HSE06+rVV10 on r2SCAN+rVV10 geometries run on isolated K atom on defective free-standing ML 1H-WSe₂ (one V_Se, upper Se sublayer) (remark: not checked against measurements) finished: crossing barrier from the upper face to the lower face, with the landed adatom as initial state = 8.48 eV, penetration barrier from below, relative to the landing site = 7.94 eV